Calculated properties

Ni₃Ag₂Cu₂ in C2/m, on the lattice of Pd3Ag2Cu2 | DFT (LDA) | magnetization M: 0.00 μB per atom